Simulation summary

We ran DFT-r2SCAN on Gd1 O8 Se2 Tl1 in P-3m1 and found that its site moments (Gd) is 6.85 μB.